Computed values

titanium monocarbide (TiC) (Fm-3m), platinum impurity atoms dissolved, rich limits set by the pure elements or spontaneous vacancies, ignoring other compounds
functional: optB86b-vdW on r²SCAN geometries
remark: the same calculation in r2SCAN missed its lab check
equilibrium activation energy for diffusion by the C vacancy mechanism, relative to its most stable site (Ti-rich limit): 2.87 eV
Q (V_C mechanism, equilibrium, C-rich, from the most stable site): 5.45 eV